Simulation summary

Compound; Symmetry; Case; Method; Remark; Binding energy of one added Ca atom [eV]
Mn₂Fe(CN)₆; P-31m; Caᵢ; r2SCAN meta-GGA; with one Mn atom pushed out of its site, with the framework broken; 1.14
In2Al4O9; P-3c1; interstitial Ca; r2SCAN meta-GGA; for that concentration alone, with the framework broken; -1.65